## missing O atom with N added, near the boundary of amorphous HfO2 on amorphous In2O3, 2.4 Å into the a-In2O3 from interface 1
TASK results
remark: one site in one model; shallow levels aren't counted; includes a wider rearrangement of the stack; a more oxidized form may be more stable
stable charge with the Fermi level at the VBM of amorphous In2O3: 5 e

## interstitial H near the a-Y2O3/a-SiO2 interface, depth 5.6 Å in amorphous Y2O3 measured from interface 2, bonds to 1 O and 1 Y in the +1 charge state and to 4 Y in the -2 state
DFT-HSE06 results
remark: one site in one model; the H stays a proton, with its electrons on the stack's own atoms; this method missed its lab check
isotropic Y-89 hyperfine coupling of the atom with the most spin (charge state 0): -57.4 MHz

## Ru (space group P63/mmc), ordered alloy with Co on 1 of 16 Ru sites, neutral Ru15Co cell of symmetry P-6m2
DFT-r2SCAN results
remark: good to about 1 Å³
volume change per Co atom (from the pure host): -2.6 Å³

## reaction Al(N(CH3)2)3* → Al(N(CH3)2)2* + N(CH3)2* on Al-terminated θ-CuAl2(001) precovered with 6.6 I per nm², 1.83 nm² surface supercell
RPBE//rev-vdW-DF2 results
remark: the surface itself rearranges; only an estimate, as no saddle converged; further bonds break past the saddle
energy of the transition state relative to the gas-phase reactant: 4.76 eV

## t-Hf0.25Zr0.75O2:Y (P42/nmc) with 6.25% Y on the cation sublattice and 1.56% charge-compensating V_O on the O sublattice, zero pressure, one Zr23Hf7Y2O63 SQS
DFT-PBEsol results
remark: not checked against measurements
mean optical permittivity: 5.42

## amorphous In-Zn oxide (In:Zn = 5:1), O atom (bonded to 3 In and 1 Zn at 2.04 to 2.49 Å), defect-free, quenched sample 7
DFT-r2SCAN results
remark: such values missed their lab check; a learned potential made the glass
quadrupole coupling C_Q of ¹⁷O: 3.18 MHz
field-gradient asymmetry η: 0.26

## the gas-phase dissociative electron attachment e⁻ + S(OH)(OtBu) → S(OH) + OtBu⁻
PBE0-D3(BJ)//ωB97X-D3(BJ) results
remark: not checked against measurements
thermochemical threshold energy at 0 K: 1.03 eV

## anatase O2Ti (space group I4_1/amd), scandium at the titanium position, total magnetic moment 1 μB for q = 0 and 0 μB for q = -1
DFT-HSE06 results
remark: the same atoms are lower as another defect; such values missed their lab check
effective phonon energy (charge 0, along the 0/-1 configuration coordinate): 38 meV
relaxation energy (charge -1, from the geometry of charge 0): 1.49 eV
Huang Rhys factor (charge -1, from the geometry of charge 0): 31
effective phonon energy (charge -1, along the 0/-1 configuration coordinate): 43 meV
emission width at 0 K (electron capture at charge 0): 0.63 eV

## zircon (O4SiZr), defect pair of interstitial hydrogen and interstitial hydrogen, charge -1, spin 1/2, about C1 symmetry, nucleus: Zr with 8 O at 2.19 to 2.33 Å and 1 H at 2.31 Å, with the most spin
PBEsol on HSE06 geometries results
remark: hardly checked against measurements for such a metal; this charge is never the stable one; the orbital term is left out, and may be large; the isotropic part lacks core polarization
axial ⁹¹Zr hyperfine coupling b (A∥ = a + 2b): 16.3 MHz

## ordered Mg0.75Cd0.25Te (space group P-43m), bismuth at the tellurium position, ordered phase of the alloy
DFT-HSE06 results
distance from the Bi atom to its nearest neighbour, Cd (charge 0): 2.82 Å
displacement of the Bi atom from the lattice site (charge 0): 0.18 Å

## a bilayer of ZrSSe (Se-Zr-S from the bottom) on ZrSSe (S-Zr-Se from the bottom) in AbC AcB stacking, sites lettered from the bottom, anions in capitals
optB86b-vdW results
remark: not checked against measurements
valence band maximum relative to the vacuum above: -5.853 eV
conduction band minimum relative to the vacuum above: -5.304 eV

## interstitial H in non-crystalline In-Sn oxide of metal ratio In:Sn = 5:1
DD-PBE0 results
remark: a learned potential made the glass; not checked against measurements; leaves out levels buried in the valence band; some of its traps are shallow in r2SCAN, and may ionise in a larger cell
standard deviation over sites of the filled Kohn-Sham defect level (charge -1, as a hydroxyl beside two trapped electrons): 0.29 eV

## hydroxylated wurtzite ZnO(0001), with 5.6 bridging OH per nm², surface O atom (bonded to H and Zn; accepting an H bond from O; 0.6 Å above the adsorbate-free surface's top heavy atom) beside intact adsorbed Si2H6, coverage 0.92 per nm²
r2SCAN ΔSCF on r2SCAN+rVV10 geometries results
remark: its lab check passed, but had no case like this; the slab has an unscreened polarization field; the slab's own field lowers the top's lines by roughly 0.2 eV against the substrate's; at best metastable, as a reacted form is lower; a bond of the surface opens
core-level O 1s binding energy (from the vacuum level of the adsorbate-free surface, calibrated to one measured line): 534.32 eV
core-level O 1s binding-energy shift (relative to the substrate's own line): 1.04 eV
initial-state part of the O 1s shift (relative to the substrate's own line): -0.26 eV

## clean rutile GeO2(110) surface, etch step *GeBr2 + HBr(g) → *GeBr2-Br + H (on 1 O) (HBr splitting its H-Br bond; once the site has reacted with 2 HBr), 1.07 nm² supercell
r2SCAN+rVV10 results
remark: not checked against measurements; other bonds change too; sensitive to the slab's thickness; the product isn't quite the equation's
reaction energy (from the separated reactants to the product): 0.20 eV

## amorphous gallium zinc oxide with an atomic Ga:Zn ratio of 1:5, O atom (neighbours Ga at 1.81 Å (which has 4 O), Zn at 1.91 Å (4 O), Zn at 2.01 Å (4 O)), defect-free quenched configuration #2, spectral broadening 1 eV, measured ZnO peak used as the energy calibration standard
LAK with a full core hole on r2SCAN geometries results
remark: not checked against measurements; a learned potential made the glass
peak cross-section of the O K-edge absorption (1st of 2 peaks): 1.14 Mb
peak cross-section of the O K-edge absorption (2nd of 2 peaks): 0.37 Mb

## amorphous gallium zinc oxide with an atomic Ga:Zn ratio of 5:1, O atom (bonded to 2 Ga; 2.83 Å from the defect) at interstitial H (charge -1; as H on metal; nearest metals Ga at 1.5 Å, Ga at 2.7 Å, Ga at 2.8 Å, Ga at 3.2 Å and Zn at 3.4 Å)
DFT-r2SCAN results
remark: not checked against measurements; a learned potential made the glass; usually not the lowest form at this charge; without the cell's charged background, about 0.2 eV higher per unit of positive charge; with the core hole its sign may differ
initial-state O 1s binding-energy shift (relative to its element's mean in the defect-free film): -0.95 eV
initial-state O 1s binding-energy shift (relative to the same atom without the defect): 0.03 eV

## bare, distorted (100) surface of cubic TaN, surface Ta atom (bonded to 5 N, and to N of the adsorbate; 0.5 Å below the adsorbate-free surface's top heavy atom) beside intact adsorbed N2, coverage 0.65 × 10¹⁴ cm⁻²
RPBE ΔSCF on r2SCAN+rVV10 geometries results
remark: its lab check passed, but had no case like this; the thin slab distorts; the surface is metastable, as it has a lower form; the slab is probably too thin, so it may be 0.4 eV off
core-level Ta 4f7/2 binding-energy shift (relative to the substrate's own line): -0.24 eV

## Ni(ads) as an atomic adsorbate on Al-terminated Ni2Al3(10-11)
rev-vdW-DF2 results
remark: a site beneath the surface is lower
shortest bond from adsorbate Ni to surface Al: 2.32 Å

## bare tetragonal SrTiO3(001), SrO-ended, ordered monolayer of the alcohol C4H10O (R-OH → RO* + H*, R = butyl, H* on a surface anion), areal density 4.95 nm⁻², 3-molecule supercell
rev-vdW-DF2 results
number of gauche bonds in the tails: 0 per cell
mean number of bonds to the surface: 2 per molecule
mean bond length from the molecule's O to the surface's Sr: 2.54 Å

## reaction ScCp3* → Sc(cyclo[CCHCHCHCH])Cp2* + H* on Sc/Si-terminated ScSi(010) (axes c < a < b)
optB88-vdW//rev-vdW-DF2 results
remark: this method puts whole depositions too far uphill; an adsorbate's ring lies on the surface, and has nearly left its metal
reaction energy (each species adsorbed separately): -0.83 eV

## amorphous gallium zinc oxide with an atomic Ga:Zn ratio of 1:1, Ga atom (bonded to 4 O; 3.25 Å from the defect) at an O vacancy (charge 0; the missing O was bonded to 1 Ga and 3 Zn; nearest metals Zn at 1.6 Å, Ga at 1.6 Å, Zn at 1.8 Å, Ga at 3.0 Å and Zn at 3.0 Å)
DFT-r2SCAN results
remark: not checked against measurements; a learned potential made the glass; with the core hole its sign may differ
initial-state Ga 1s binding-energy shift (relative to its element's mean in the defect-free film): 0.29 eV
initial-state Ga 1s binding-energy shift (relative to the same atom without the defect): -0.07 eV

## bare Si(100), with buckled dimers (p(2×2)), one impact of a neutral 25 eV Kr atom, incident along the normal, on a line that passes 1.79 Å from Si at the top and 0.84 Å from Si 1.4 Å below the top, slab at 0 K, at the moment of the greatest force on the projectile
r2SCAN molecular dynamics results
remark: one trajectory, not a mean
force on the projectile: 12.8 eV/Å
distance from the projectile to the nearest Si atom: 2.00 Å
depth of the projectile (below the host's highest atom, negative above it): 0.02 Å
kinetic energy of the projectile: 13.67 eV

## α-Al2O3 (space group R-3c), interstitial carbon, at the lowest point of the migration energy curve
DFT-r2SCAN results
remark: depends on the cell's size; a rival form or path lies close; an unsure charge correction; not checked against measurements
relaxation volume (charge +4, Fermi level at the valence band top): 13.7 Å³
relaxation volume (charge +4, Fermi level at the conduction band bottom): 45.5 Å³

## InP(110) slab, initially bare, with Br surface coverage of 10.9 atoms per square nanometre, surface unit cell of 1.47 nm²
r2SCAN+rVV10 results
remark: a rebuilt layer, which a real surface needn't reach
mean Bader charge (added Br bonded to 1 In): -0.51 e
mean Br-In bond length (added Br bonded to 1 In): 2.490 Å

## amorphous indium zinc oxide with an atomic In:Zn ratio of 1:5, Zn atom (bonded to 4 O; 3.98 Å from the defect) at an O vacancy holding two H (charge 0; as two H on metals; the missing O was bonded to 4 Zn; nearest metals Zn at 1.9 Å, Zn at 1.9 Å, Zn at 2.3 Å, Zn at 2.4 Å and Zn at 3.1 Å)
DFT-r2SCAN results
remark: not checked against measurements; a learned potential made the glass; with the core hole its sign may differ
initial-state Zn 1s binding-energy shift (relative to its element's mean in the defect-free film): 0.28 eV
initial-state Zn 1s binding-energy shift (relative to the same atom without the defect): -0.09 eV

## initially clean Mo(110) surface with Br at a coverage of 10.7 × 10¹⁴ cm⁻², recoil ejection of Br from the surface, outermost Br coordinated to 1 Mo of the surface, one run after a 2.502 eV kick straight out along the normal, lateral cell area 0.84 nm², 0 K
r2SCAN molecular dynamics results
remark: the fragment may still share charge with the slab where its flight was stopped
rise of the Br (at 23.08 fs): 0.55 Å
rise of the Br (at 43.15 fs): 1.00 Å
rise of the Br (at 69.83 fs): 1.54 Å
rise of the Br (at 100.22 fs): 2.07 Å
rise of the Br (at 128.87 fs): 2.51 Å
rise of the Br (at 164.87 fs): 3.02 Å

## single Ta adatom on free-standing monolayer h-BN with one B monovacancy under 2% biaxial tensile strain, where the adatom comes to rest
r2SCAN+rVV10 results
Bader charge of Ta: 1.59 e
Hirshfeld moment of Ta: 1.70 μB
net spin moment: 2 μB
shortest Ta-N distance: 1.93 Å

## amorphous In-Ga-Zn oxide (In:Ga:Zn = 2:3:1), Ga atom (neighbours O at 1.86, 1.86, 1.91 and 2.11 Å; H at 1.63 Å; nearest metal Zn at 2.97 Å; 1.63 Å from the defect) at an O vacancy holding one H (charge -1; as H on metal; the missing O was bonded to 1 In, 2 Ga and 1 Zn; nearest metals Ga at 1.6 Å, Ga at 1.8 Å, Zn at 2.5 Å, In at 2.8 Å and Ga at 3.3 Å)
LAK on r2SCAN geometries results
remark: such values missed their lab check; a learned potential made the glass; metals trap two of the electrons, and in HSE06 such forms are almost never as stable as charge +1
quadrupole coupling C_Q of ⁷¹Ga: -11.8 MHz
field-gradient asymmetry η: 0.51

## (2×2) phase of fcc-site O on Ir(111) at 1/4 ML coverage, O atom (in C3CoNO4; bonded to C; O-C 1.13 Å) of reacted Co(CO)3(NO) (split into C2CoNO3 (on Ir) and CO (on Ir and O)), coverage 0.98 × 10¹⁴ cm⁻²
r2SCAN on r2SCAN+rVV10 geometries results
remark: other products may be lower
Bader charge of O (ground state): -1.09 e

## an isolated pair of neutral Hf and Tl atoms, lowest electronic state found, relative to the separate atoms
scalar-relativistic r2SCAN results
remark: not checked against measurements; lacks spin-orbit coupling, which matters here
interaction energy (1.2 Å apart): 134.5 eV
interaction energy (1.3 Å apart): 88.77 eV
interaction energy (1.4 Å apart): 59.26 eV
interaction energy (1.5 Å apart): 39.89 eV
interaction energy (1.6 Å apart): 26.88 eV
interaction energy (1.8 Å apart): 11.73 eV

## CoSi2(111) (bare, Si-Co-Si termination), N atom (bonded to 2 C and Ta; N-C 1.46 Å, N-Ta 2.04 Å; one of 3 alike) of intact adsorbed Ta(NMe2)5, coverage 0.91 × 10¹⁴ cm⁻²
PBEsol ΔSCF on r2SCAN+rVV10 geometries results
remark: not checked against measurements; at best metastable, as a reacted form is lower; the hole is probably overscreened in this small cell
core-level N 1s binding-energy shift (relative to N bonded to 2 C and Ta in gaseous Ta(NMe2)5, a mean over 5 such atoms, after adding the adsorbate-free surface's work function): 0.49 eV

## (001) face of bare monoclinic HfO2, ordered monolayer of the carboxylic acid C13H10O2 (R-COOH → RCOO* + H*, R = biphenyl-4-yl, H* on a surface anion)
optB88-vdW on rev-vdW-DF2 geometries results
remark: not checked against measurements; the surface may rebuild to a lower form; a small difference, which magnifies errors; at one density or more, includes a rearrangement of the surface
reaction energy per added molecule (on going from 2.53 to 3.79 per nm², negative if favourable): -3.2 eV